Within ωB97X-D3(BJ), the initial complex of Al(CH₃)₂Cl with BH₃ on the gas-phase ligand-exchange pathway to AlH(CH₃)₂ + BH₂Cl (in the singlet electronic state) is found to have a B-Cl distance (bond that the reaction forms) of 3.71 Å and a B-Cl Mayer bond order (bond that the reaction forms) of 0.00.